Q: What does r2SCAN meta-GGA give for cubic Zn₄Ir₄Sr₃ (I-43m)?
A: The calculated band gap including spin-orbit coupling is 0.00 eV.

Q: What does r²SCAN+U give for monoclinic V₄Ca₃SrO₁₂ (Pm)?
A: The average Sr Bader charge is 1.61 e, the average Ca Bader charge is 1.62 e, the average V Bader charge is 2.21 e and the average O Bader charge is -1.27 e.